Simulation summary

- MgBeSi2As4 (space group I-42m), temperature: 300: r2SCAN r2SCAN BTE lattice thermal conductivity along c at 300 K 31.74 W m-1 K-1
- LiCuAs2 (space group Pna21), temperature: 300: r2SCAN r2SCAN BTE lattice thermal conductivity along c at 300 K 3.99 W m-1 K-1
- MgSi10C10 (space group P3m1), temperature: 300: r2SCAN r2SCAN BTE lattice thermal conductivity along c at 300 K 48.52 W m-1 K-1
- AcAlO3 (space group Pm-3m), temperature: 300: r2SCAN r2SCAN BTE lattice thermal conductivity along c at 300 K 15.80 W m-1 K-1
- BeAl5C2N3 (space group R3m), temperature: 300: r2SCAN+rVV10 r2SCAN BTE lattice thermal conductivity along c at 300 K 33.32 W m-1 K-1
- InAlP2 (space group I-42d), temperature: 300: r2SCAN+rVV10 r2SCAN BTE lattice thermal conductivity along c at 300 K 27.99 W m-1 K-1
- Cs2SnGe (space group P-42c), temperature: 300: r2SCAN r2SCAN BTE lattice thermal conductivity along c at 300 K 0.27 W m-1 K-1
- GeSiAs (space group R-3m), temperature: 300: r2SCAN+D4 r2SCAN BTE lattice thermal conductivity along c at 300 K 3.07 W m-1 K-1
- Ca2MoRe2O12 (space group C2/c), temperature: 300: r2SCAN r2SCAN BTE lattice thermal conductivity along c at 300 K 1.27 W m-1 K-1
- ZrBr2 (space group P63/mmc), temperature: 300: r2SCAN+D4 r2SCAN BTE lattice thermal conductivity along c at 300 K 0.95 W m-1 K-1
- BiInSnGeTe6 (space group R3), temperature: 300: r2SCAN+rVV10 r2SCAN BTE lattice thermal conductivity along c at 300 K 0.73 W m-1 K-1
- ThCoSb (space group F-43m), temperature: 300: r2SCAN r2SCAN BTE lattice thermal conductivity along c at 300 K 4.26 W m-1 K-1
- Cs2SrSiS4 (space group P21/c), temperature: 300: r2SCAN r2SCAN BTE lattice thermal conductivity along c at 300 K 0.56 W m-1 K-1
- Cs4BeBi2 (space group R-3m), temperature: 300: r2SCAN+rVV10 r2SCAN BTE lattice thermal conductivity along c at 300 K 0.48 W m-1 K-1
- beta-HfB2O5, temperature: 300: r2SCAN r2SCAN BTE lattice thermal conductivity along c at 300 K 13.70 W m-1 K-1
- BeSiO3 (space group Cc), temperature: 300: r2SCAN r2SCAN BTE lattice thermal conductivity along c at 300 K 30.75 W m-1 K-1